DFT results

Formula	Symmetry	Theory	Remark	Formation energy [eV per atom]	experiment
tetragonal ZnCdSi₂Sb₄	I-4	AM05	-	0.07	-
Tl2SeBr6	I4/m	DFT-HSE06	-	-0.55	-
tetragonal Ag₅MgSr	I-4m2	mBEEF	doubtful: it includes the strain energy of another functional's geometry	-0.27	-
trigonal PtNiAs₂	P-3m1	DFT-PBEsol	-	-0.30	-
tetragonal TaSb₂	P4/nmm	TPSS	-	0.18	-
orthorhombic Zn₅S₃SeTe	Imm2	DFT-HSE06	-	-0.85	-
orthorhombic YHfB₄	Pmmm	PET-OMAD-S (machine-learned potential)	-	-0.83	-
triclinic Cd₃As₂O₈	P-1	DFT-r2SCAN	-	-1.42	Cd3As2O8 (phase not stated): formation enthalpy = -1934.3 kJ/mol (298.15 K)
RuCuAl	P4/nmm	DFT-r2SCAN	-	-0.31	-
monoclinic CsH₂As	C2	RPA@r²SCAN	-	-0.30	-
MgCu2SiS2Se2	Fmm2	DFT-HSE06	-	-0.77	-
orthorhombic AlScN₂	Pmmm	LAK	doubtful: it includes the strain energy of another functional's geometry	-1.62	-
rhombohedral WNb₂C₂	R3m	DFT-PBEsol	-	-0.45	-
trigonal SnHf₂Se₆	P-3m1	rev-vdW-DF2	-	-1.03	-
tetragonal YEu₄Ba	P4/mmm	SevenNet-l3i5 (machine-learned potential)	-	0.04	-
monoclinic Al₂Fe₂La₂C	C2/m	DFT (LDA)	-	-0.26	-
tetragonal Zn₂RuY₃	P4/mmm	SevenNet-0 (machine-learned potential)	-	-0.39	-
KAuSe	Cmcm	optB86b-vdW	-	-0.72	-
monoclinic Mg₂Pt₄Y₃Ca	C2	DFT (LDA)	doubtful: it includes the strain energy of another functional's geometry	-0.99	-
orthorhombic GaZn₃Hf₂	Pmm2	DFT-r2SCAN	-	-0.37	-
MgZr2O5	Cmcm	DFT-PBEsol	-	-3.28	-
monoclinic SnThNa₂S₄	P2/m	DFT-HSE06	-	-1.44	-
orthorhombic Cu₂GeTe₃	Imm2	DFT-PBEsol	-	-0.05	Cu2GeTe3 (phase not stated): formation enthalpy = -92 kJ/mol, or -0.159 eV/atom (298 K, EMF)
hexagonal ZrSiC₂	P6₃mc	DFT-r2SCAN	-	-0.14	-